DFT results

Formula, Symmetry, Method, Formation energy [eV per atom]
AsBiNa₂Te₄, "P2/m, monoclinic", r2SCAN+rVV10, -0.51
La₈Sb₃SeTe₄, "R-3m, rhombohedral", r2SCAN+rVV10, -1.80
Ag₃ClTe₂, "P-1, triclinic", r2SCAN+rVV10, -0.21
IrPRh, "F-43m, cubic", r2SCAN, -0.67